Computed values

At the r2SCAN+U level, Ba2V3O9 in P21 shows a density of 4.54 g/cm3 and a formation energy ΔEcp relative to the most competing phases of -1 meV/atom. According to r2SCAN+rVV10, InTe in P63/mmc has a density of 5.60 g/cm3, a formation energy ΔEcp relative to the most competing phases of -40 meV/atom and an E_coh of 3.01 eV/atom. When InTe (I4/mcm) is measured, the density is 6.29 g/cm³ (298 K). At the DFT-r2SCAN level, CoGa4Al in I4/mcm shows a density of 6.59 g/cm3, a formation energy ΔEcp relative to the most competing phases of 39 meV/atom, an E_coh of 3.42 eV/atom and a density of states at the Fermi energy of 0.39 per eV per atom. At the DFT-r2SCAN level, MnFe2Ge2 in Pmma shows a density of 7.36 g/cm3, a formation energy ΔEcp relative to the most competing phases of 65 meV/atom, an E_coh of 4.11 eV/atom and a density of states at the Fermi energy of 0.45 per eV per atom. According to r2SCAN+rVV10, CeHf7O16 in P1 has a density of 10.01 g/cm3, a formation energy ΔEcp relative to the most competing phases of 40 meV/atom and an E_coh of 7.84 eV/atom. At the DFT-r2SCAN level, SrPd4Sb2 in P42/mnm shows a density of 8.91 g/cm3, a formation energy ΔEcp relative to the most competing phases of 31 meV/atom, an E_coh of 4.00 eV/atom and a density of states at the Fermi energy of 0.46 per eV per atom. According to DFT-r2SCAN, Fe3Ir in P4/mmm has a density of 11.73 g/cm3, a formation energy ΔEcp relative to the most competing phases of -17 meV/atom, an E_coh of 5.44 eV/atom and a density of states at the Fermi energy of 0.35 per eV per atom. At the DFT-r2SCAN level, LuMoC2 in Pnma shows a density of 9.92 g/cm3, a formation energy ΔEcp relative to the most competing phases of 30 meV/atom, an E_coh of 6.70 eV/atom and a density of states at the Fermi energy of 0.36 per eV per atom. At the DFT-r2SCAN level, γ-Ni shows a density of 9.28 g/cm3, a formation energy ΔEcp relative to the most competing phases of -1 meV/atom, an E_coh of 4.63 eV/atom and a density of states at the Fermi energy of 1.17 per eV per atom. When it is measured, the density is 8.9 g/cm³ (fcc, 298 K) and the cohesive energy is 4.44 eV per atom (fcc). At the DFT-r2SCAN level, Al(IO3)3 in P63 shows a density of 4.95 g/cm3, a formation energy ΔEcp relative to the most competing phases of -48 meV/atom and an E_coh of 3.40 eV/atom. At the DFT-r2SCAN level, Sr2Ga3Al in P-6m2 shows a density of 4.34 g/cm3, a formation energy ΔEcp relative to the most competing phases of 3 meV/atom, an E_coh of 3.14 eV/atom and a density of states at the Fermi energy of 0.41 per eV per atom. At the DFT-r2SCAN level, LiScO2 in R-3m shows a density of 3.44 g/cm3 and an E_coh of 6.03 eV/atom. At the optB86b-vdW level, KOH in P21/c shows a density of 2.30 g/cm3 and a formation energy ΔEcp relative to the most competing phases of -172 meV/atom. As measured, KOH (α, P21/m) has a density of 2.12 g/cm³ (298 K). At the DFT-r2SCAN level, LaHg3 in P63/mmc shows a density of 11.86 g/cm3, a formation energy ΔEcp relative to the most competing phases of -23 meV/atom, an E_coh of 1.83 eV/atom and a density of states at the Fermi energy of 0.65 per eV per atom. Measurements on LaHg3 (P63/mmc) find a density of 12.3 g/cm³ (Ni3Sn type, hexagonal, X-ray density, calculated from measured cell). At the DFT-r2SCAN level, ZnBeGe2N4 in Pc shows a density of 5.59 g/cm3, a formation energy ΔEcp relative to the most competing phases of 23 meV/atom and an E_coh of 4.55 eV/atom. According to DFT-r2SCAN, Ca3GaN3 in P63/m has a density of 3.44 g/cm3, a formation energy ΔEcp relative to the most competing phases of -8 meV/atom and an E_coh of 4.32 eV/atom. At the DFT-r2SCAN level, Y3Zr5O3N4 in R3m shows a density of 6.66 g/cm3, a formation energy ΔEcp relative to the most competing phases of 212 meV/atom, an E_coh of 6.72 eV/atom and a density of states at the Fermi energy of 0.36 per eV per atom. According to vdW-DF3-opt2, NbSe5 in Cmcm has a density of 5.50 g/cm3, a formation energy ΔEcp relative to the most competing phases of 49 meV/atom and a density of states at the Fermi energy of 0.28 per eV per atom. At the r2SCAN+U level, spiroffite (Mn2Te3O8) shows a density of 4.99 g/cm3 and a formation energy ΔEcp relative to the most competing phases of -18 meV/atom. At the DFT-r2SCAN level, rock-salt TmS shows a density of 8.44 g/cm3, a formation energy ΔEcp relative to the most competing phases of -28 meV/atom and a density of states at the Fermi energy of 0.41 per eV per atom. According to DFT-r2SCAN, Y2B4C in Immm has a density of 4.75 g/cm3, a formation energy ΔEcp relative to the most competing phases of -6 meV/atom, an E_coh of 6.45 eV/atom and a density of states at the Fermi energy of 0.22 per eV per atom. According to DFT-r2SCAN, Sc3O4Cl in Cmcm has a density of 3.53 g/cm3, a formation energy ΔEcp relative to the most competing phases of 25 meV/atom and an E_coh of 6.69 eV/atom. At the DFT-r2SCAN level, spinel ZnAl2Se4 shows a density of 4.87 g/cm3, a formation energy ΔEcp relative to the most competing phases of 42 meV/atom and an E_coh of 3.63 eV/atom. In experiments on it, the density is 4.84 g/cm³ (spinel, metastable high-pressure phase, X-ray density). According to DFT-r2SCAN, LuOs2Si2 in I4/mmm has a density of 12.48 g/cm3, a formation energy ΔEcp relative to the most competing phases of -93 meV/atom, an E_coh of 6.72 eV/atom and a density of states at the Fermi energy of 0.53 per eV per atom. At the HSE06+D3 level, In2Se in P-3m1 shows a density of 6.63 g/cm3 and a formation energy ΔEcp relative to the most competing phases of 77 meV/atom. When In2Se (phase not stated) is measured, the density is 6.17 g/cm³. At the DFT-r2SCAN level, SrAs3 in C2/m shows a density of 5.08 g/cm3, a formation energy ΔEcp relative to the most competing phases of -40 meV/atom, an E_coh of 3.32 eV/atom and a density of states at the Fermi energy of 0.05 per eV per atom. According to DFT-r2SCAN, Nb5GaSb2 in I4/mcm has a density of 8.84 g/cm3, a formation energy ΔEcp relative to the most competing phases of 9 meV/atom, an E_coh of 5.40 eV/atom and a density of states at the Fermi energy of 0.45 per eV per atom. At the r2SCAN+rVV10 level, Ca4Mg3H14 in P-62m shows a density of 1.81 g/cm3, a formation energy ΔEcp relative to the most competing phases of 2 meV/atom and an E_coh of 2.76 eV/atom. According to DFT-r2SCAN, Y4Ni3Al16 in P4/mmm has a density of 3.98 g/cm3, a formation energy ΔEcp relative to the most competing phases of 35 meV/atom, an E_coh of 4.33 eV/atom and a density of states at the Fermi energy of 0.23 per eV per atom. At the DFT-r2SCAN level, BaCuTe2 in P4/nmm shows a density of 6.09 g/cm3, a formation energy ΔEcp relative to the most competing phases of 28 meV/atom, an E_coh of 3.70 eV/atom and a density of states at the Fermi energy of 0.19 per eV per atom. According to DFT-r2SCAN, Co21Sn2B6 in Fm-3m has a density of 8.80 g/cm3, a formation energy ΔEcp relative to the most competing phases of 39 meV/atom, an E_coh of 5.01 eV/atom and a density of states at the Fermi energy of 0.93 per eV per atom. At the r2SCAN+D4 level, tetradymite Bi2Te2S shows a density of 7.26 g/cm3 and a formation energy ΔEcp relative to the most competing phases of -11 meV/atom. When Bi2Te2S (R-3m) is measured, the density is 7.237 g/cm³ (tetradymite, natural mineral).